Calculated properties

r²SCAN+rVV10 on r²SCAN geometries predicts that cleavage on the (111) plane of CuZn [Pm-3m] (cut between atomic planes 0.84 Å apart, with Zn outermost on one side and Cu on the other) (remark: not checked against measurements; may depend on the slab's thickness) has a relaxed work of separation (both faces together, in the 1×1 cell) of 3.80 J/m².

ωB97M-V with measured sublimation enthalpies and rev-vdW-DF2's formation energy of the solid gives the reaction Co(EtCp)2(g) + AlH(CH3)2(g) → CoAl(s) + 2 cyclo[C(CHCH3)CHCHCHCH](g) + 1/2 H2(g) + 2 CH4(g) (remark: this method missed its lab check) a reaction enthalpy at 298 K of -1.10 eV.

rev-vdW-DF2//r²SCAN+rVV10 predicts that the reaction O-H* + Ta(NMe2)5 → O-Ta(NMe2)4* + HNMe2 (first ligand exchange) on hydroxylated ZnO (wurtzite) (0001), 5.6 bridging OH/nm^2 (surface cell area 1.08 nm²) (remark: r2SCAN+rVV10 missed its lab check on barriers; the path ends above the lowest product, and the step's own rise may be far lower; the polar slab has an unscreened field) has an overall barrier (largest rise from any state to a later one, desorption included) of 0.90 eV.

transition-state theory on r²SCAN+rVV10 predicts that the reaction Al-O + NH3 → Al-NH2 + H-O of one molecule with one Al-O bond in Al$_3$O$_3$N (amorphous) (one representative bond, length 1.86 Å, reacting Al center with 5 O and 1 N neighbors, departing O with 3 Al at 129° and 140° relative to the bond) (remark: not checked against measurements; a learned potential made the glass; other bonds change too; the search is unsure in glasses with a metal; rough, as the saddle's unstable mode wasn't resolved; includes a lasting rearrangement of the glass; no tunnelling or back reaction) has a log10 of the rate per bond in s⁻¹ (in equilibrium with the gas at 1 bar, 400 °C) of -22.7 and a log10 of the rate per bond in s⁻¹ (in equilibrium with the gas at 1 bar, 900 °C) of -11.4.

DFT (PBEsol) gives the band of the antisymmetric Si-H stretch of SiH2 bonded to Cl and Ge (one mode per cell) at the reacting site after the step SiH3Cl(g) → SiH2Cl* + H* (at neighbouring atoms of two dimers in one row (bare Si and bare Ge)) on pristine Si(001)(2×1) (2.4 nm² supercell) (remark: the product may have lower forms) a mean length of the stretching bonds of 1.497 Å.

G0W0@ωB97X-D3(BJ)//ωB97X-D3(BJ) predicts that gaseous Ir(thd)(CO)2 (name: dicarbonyl(2,2,6,6-tetramethyl-3,5-heptanedionato)iridium) (remark: not checked against measurements) has a binding energy of occupied level 37 (counted from the highest, with levels of like energy grouped) of 34.4 eV.

hybrid DFT (HSE06) predicts that H interstitial near the interfaces of HfO$_2$ on SiO$_2$ on Si(001) (second SiO$_2$/HfO$_2$ interface (3), 2.8 Å into the amorphous SiO$_2$, coordinated to 1 O at q = +1, to 1 Si at q = -1) (remark: one site in one model; its depth differs with its charge; this method missed its lab check) has a transition level above valence band of Si (+1/-1) of 0.83 eV, a transition level below conduction band of Si (+1/-1) of 0.30 eV, a transition level above valence band of amorphous HfO2 (+1/-1) of 4.05 eV, a transition level below conduction band of amorphous HfO2 (+1/-1) of 1.51 eV, a transition level above valence band of amorphous SiO2 (+1/-1) of 4.65 eV and a transition level below conduction band of amorphous SiO2 (+1/-1) of 2.83 eV.

r²SCAN ΔSCF on HSE06 geometries gives a Zn atom (bonded to 4 O at 1.91 to 2.07 Å; 2.3 Å from the defect's centre; 1.5 Å into the amorphous HfO2 from the interface) at an O vacancy (charge +2; 3.1 Å into the amorphous HfO2 from the interface) in a stack of a-HfO$_2$ on a-InGaZn$_4$O$_7$ (remark: atoms' shifts narrowly missed their lab check; one small model of the interface; includes a wider rearrangement of the stack; includes this model's interface dipole) a core-level Zn 2p binding-energy shift (relative to the mean line inside the amorphous InGaZn4O7 without the defect) of 0.28 eV.

r²SCAN on r²SCAN+rVV10 geometries predicts that an S atom (in F2S; bonded to 2 F, and to Ge of the surface) of reacted SF4 (split into F2S (on Ge) and 2 × F (on Ge)) on clean (100) surface of germanium with p(2×2) ordering of buckled dimers (adsorption density 0.78 nm⁻²) (remark: other products may be lower) has a Bader charge of S (ground state) of 1.23 e.

r²SCAN+rVV10//rev-vdW-DF2 predicts that CH$_2$NCH(ads) on Ni$_2$Al$_3$(10$\bar{1}$1) with Al termination (remark: the same calculation in rev-vdW-DF2 missed its lab check) has a formation energy (against CH4(g), NH3(g) and H2(g)) of 2.14 eV.

HSE06 on r²SCAN geometries gives an In atom (bonded to 6 O; 3.43 Å from the defect) at interstitial H (charge +1; as a hydroxyl; nearest metals Zn at 2.5 Å, In at 2.6 Å, In at 2.6 Å, In at 2.7 Å and In at 3.1 Å) in amorphous In-Zn oxide (In:Zn = 1:1) (remark: such values missed their lab check, which had only other elements; a learned potential made the glass; includes a lasting rearrangement of the glass) a quadrupole coupling C_Q of ¹¹⁵In of 185 MHz.

rev-vdW-DF2 gives the reaction Zr(CH3O)* + H* → Zr* + CH3OH* on Al-terminated D023-ZrAl3(110) (remark: this method missed its lab check; the saddle is only one stage's, and another may be higher; DFT didn't follow the whole path) an activation barrier from the separately adsorbed reactants of 2.15 eV.

HSE06 on r²SCAN geometries gives an O atom (bonded to 1 Ga and 3 Zn; 3.04 Å from the defect) at an O vacancy (charge 0; the missing O was bonded to 2 Ga and 1 Zn; nearest metals Ga at 1.5 Å, Ga at 1.7 Å, Zn at 2.5 Å, Ga at 3.5 Å and Ga at 3.8 Å) in gallium zinc oxide (amorphous, 1 Ga per 1 Zn) (remark: such values missed their lab check; a learned potential made the glass) a quadrupole coupling C_Q of ¹⁷O of 2.27 MHz.

rev-vdW-DF2 gives an ordered monolayer of the aminosilane C16H37NSi (O-H* + R-SiMe2(NMe2) → O-SiMe2R* + HNMe2, R = dodecyl) on hydroxylated rutile SnO2(110), with 4.7 terminal OH and 4.7 bridging OH per nm² (3.11 molecules per nm², 2 per cell) (remark: not checked against measurements; sensitive to the slab's thickness) a reaction energy per molecule (from the uncoated surface and the gas, negative if favourable) of -1.10 eV and a reaction energy per area (from the uncoated surface and the gas, negative if favourable) of -3.4 eV/nm².

hybrid DFT (HSE06) predicts that a Zn substitutional on Ga adjacent to a Zn substitutional on Ga (ZnGa–ZnGa) in beta-gallium sesquioxide [C2/m, monoclinic] (lowest-energy structure taken separately for each charge) (remark: the supercell may bias an open shell's anisotropy; its two charges lie on unlike sites or axes; not checked against measurements) has a transition level above the valence band top at a hydrostatic volume change of -1.5% (0/-1) of 1.301 eV, a transition level above the valence band top at a hydrostatic volume change of +1.5% (0/-1) of 1.370 eV, a transition level above the valence band top at -2% biaxial strain in the (001) plane (0/-1) of 1.109 eV, a transition level above the valence band top at +2% biaxial strain in the (001) plane (0/-1) of 1.446 eV, a transition level above the valence band top at -1% strain under uniaxial stress along [100] (0/-1) of 1.266 eV and a transition level above the valence band top at +1% strain under uniaxial stress along [100] (0/-1) of 1.403 eV.

PBEsol on rescaled r²SCAN geometries gives the Ni-C pair (Ni on Cu's site and interstitial C) in Cu [Fm-3m] (108-site supercell, 4.03 Å apart, sharing 1 host neighbour, C beside 6 Cu) (remark: not checked against measurements; may not be converged with the k-mesh) a binding energy (positive if they attract) of -0.007 eV.

TASK on r²SCAN geometries predicts that S-substituted AlP (F-43m, P-site dopant fraction 6.25%, dopant concentration 1.5×10²¹ cm⁻³) (periodically repeated neutral dopants, lattice constants fixed at the undoped r2SCAN values, no SOC) (remark: the same calculation in HSE06 missed its lab check) has an optical effective mass (undoped host with as many electrons in rigid bands) of 0.439 m_e and a unscreened plasma energy (undoped host with as many electrons in rigid bands) of 2.19 eV.

transition-state theory on r²SCAN+rVV10 gives the reaction O-H* + O-Ni(acac)* → (O)2Ni* + Hacac (later ligand exchange; following O-H* + Ni(acac)2 → O-Ni(acac)* + Hacac; the grafted Ni is bonded to one O, one OH and one Si of the surface) on amorphous SiO2 with 4.1 OH per nm² (1.45 nm² cell) (remark: this method missed its lab check on barriers; a second program differs on some of this step's energies; a spin crossing wasn't calculated; a structure isn't fully relaxed; one patch of a glass that a learned potential made; the products lie above the transition state) a log10 of the rate constant of crossing the barrier in s⁻¹ (100 °C) of 3.3, a log10 of the rate constant of crossing the barrier in s⁻¹ (200 °C) of 5.2, a log10 of the rate constant of crossing the barrier in s⁻¹ (300 °C) of 6.5 and a log10 of the rate constant of crossing the barrier in s⁻¹ (400 °C) of 7.3.

HSE06 at r²SCAN's lattice gives a Be interstitial defect (Be$_\text{i}$) in wurtzite gallium mononitride [P6$_3$mc, hexagonal] (charge +2, C3v symmetry, local vibrational mode: the 2nd highest of 3, in a phonon gap) (remark: its lab check passed, but had no case like this) a harmonic wavenumber of 483 cm-1.

DFT (r2SCAN) gives Ti on Si's site next to interstitial O in 4H-SiC [P63mc] (4H polytype, charge -2, on the Si site with 4 C at 1.88 to 1.89 Å, atom: C with 3 Si at 1.82 to 1.90 Å and 1 Ti at 2.06 Å, 2.1 Å from the defect) a Bader charge of C (ground state) of -2.51 e and a change in the Bader charge of C (from the perfect crystal) of 0.22 e.

ωB97M-V/C-PCM//B3LYP-D4 predicts that aqueous-phase scission by H$_3$PO$_4$ of the phosphorus–oxygen bond in PO(OH)$_2$-OPO(OH)$_2$ (a cluster representing phosphorus-doped silica glass) (3 additional explicit water molecules, 1 M etchant, associative mechanism) (remark: this method missed its lab check; the change with temperature is unreliable) has a log10 of the Eyring rate per bond in s⁻¹ (80 °C, 1 mol/L of etchant) of -2.4 and a log10 of the Eyring rate per bond in s⁻¹ (160 °C, 1 mol/L of etchant) of -1.2.

RPBE on r²SCAN geometries predicts that substitutional Ge on the Mo site in amorphous MoN (site-averaged) (remark: not checked against measurements; a learned potential made the glass) has a substitution energy (against bulk Ge and bulk Mo) of 2.16 eV.

DFT (PBEsol) predicts that interstitial Au diffusion in alpha-beryllium monoxide (path: the lowest for long-range travel within one plane, charge +1) (remark: a rival form or path lies close; not checked against measurements) has a lowest principal value of the saddle's elastic dipole less the ground state's orientation average (positive if it expands the crystal) of -5.5 eV, a middle principal value of the saddle's elastic dipole less the ground state's orientation average (positive if it expands the crystal) of 2.5 eV and a highest principal value of the saddle's elastic dipole less the ground state's orientation average (positive if it expands the crystal) of 11.5 eV.

PBE0-D3(BJ)/SMD//B3LYP-D4 gives the aqueous cleavage of the Si-O bond of Si(CH$_2$Cl)(CH$_3$)$_2$-OSiH$_3$ (a cluster model of a silylated oxide or low-k film) by water (in neat water with 3 additional explicit waters, associative route) (remark: this method missed its lab check; in ωB97M-V/SMD it lies below a neighboring minimum, so is no barrier from that side) a Gibbs energy of the second transition state relative to the separated reactants (H transfer, 25 °C) of 119.6 kJ/mol.

DFT (r2SCAN) gives an O atom (bonded to 3 Ga; 2.38 Å from the defect) at interstitial H (charge -1; as H on metal; nearest metals Ga at 1.6 Å, Ga at 1.6 Å, Ga at 2.9 Å, Ga at 3.0 Å and Ga at 3.3 Å) in gallium zinc oxide (amorphous, 5 Ga per 1 Zn) (remark: not checked against measurements; a learned potential made the glass; usually not the lowest form at this charge; without the cell's charged background, about 0.2 eV higher per unit of positive charge; with the core hole its sign may differ) an initial-state O 1s binding-energy shift (relative to its element's mean in the defect-free film) of 0.20 eV and an initial-state O 1s binding-energy shift (relative to the same atom without the defect) of -0.38 eV.

r²SCAN+rVV10 gives a Pca2_1 ZrO$_2$ (010) slab in vacuum (6 cation layers) (polarization along the c axis, 2×1 cell, bare, 1 Zr replaced by Si per 54 Å² cell, dopants in the second cation layer) (remark: not checked against measurements) a solution energy (taking up α-cristobalite and giving off monoclinic ZrO2) of 0.623 eV per Si and a change on doping in the vacuum-level step (face near the dopants minus far face) of -0.31 eV.

r²SCAN ΔSCF on r²SCAN+rVV10 geometries gives a Cl atom (bonded to Si; accepting 2 H bonds from O) of intact adsorbed SiH3Cl on amorphous HfO$_2$ surface at a coverage of 6.7 OH per nm² (adsorption density 0.84 nm⁻²) (remark: its lab check passed, but had no case like this; one small patch, and a learned potential made the glass; at best metastable, as a reacted form is lower) a core-level Cl 2p3/2 binding energy (from the vacuum level of the adsorbate-free surface, calibrated to one measured line) of 202.75 eV.

r²SCAN+rVV10 predicts that EtSH adsorbed on GaAs(110), with one OH on each top Ga and one H on each top As (adsorbed as the whole molecule, 0.74 per square nanometre) (remark: the surface is metastable, as it has a lower form; at best metastable, as a reacted form is lower in r2SCAN+rVV10) has a shortest hydrogen bond (S-H···O, from the adsorbate's H to the acceptor) of 1.99 Å and a largest change in S-H bond length on adsorption of 0.015 Å.

hybrid DFT (HSE06) predicts that an Y substitutional on Al (YAl) in ordered Ga$_{0.25}$Al$_{0.75}$P [P$\bar{4}$3m, cubic] (ordered phase of the alloy) has an only stable charge of 0.00 e.

r²SCAN+rVV10 predicts that the reaction O-H* + InMe2(dmp) → O-InMe(dmp)* + CH4 (first ligand exchange; dmp = 3-dimethylaminopropyl) on hydroxylated bixbyite In2O3(111), with 3.4 bridging OH per nm² (1.78 nm² cell) (remark: not checked against measurements; a bond of the adsorbed molecule has already changed) has an adsorption energy before reaction (negative if bound) of -1.46 eV.

PBEsol on r²SCAN geometries gives the recoil ejection of F from the surface of (100) surface of molybdenum, initially bare, with 20.2 fluorine atoms added per square nanometer (topmost F, bonded to 1 surface Mo atom, initial velocity along the outward normal, 0.79 nm² supercell, T = 0 K) (remark: the same calculation in r2SCAN missed its lab check on differences between elements' cohesive energies; may be of another electronic state than r2SCAN's; not converged with the k-mesh) a frozen-atom removal energy (to take neutral F far away with every atom frozen) of 6.21 eV.

rev-vdW-DF2 predicts that the band of the torsion of OH bonded to Ti (the lower in wavenumber of 2 such; 2 modes per cell) on anatase-phase TiO$_2$(001) with 4.7 monodentate OH per nm² (1.3 nm² supercell) (remark: not checked against measurements; the real surface's full reconstruction is left out) has an infrared intensity (per cell, field normal to the surface) of 69 km/mol.